First-principles data

1. InGaSb2 in P3m1: PET-OMAD-S (machine-learned potential) average volume per atom 31.5 Å³ per atom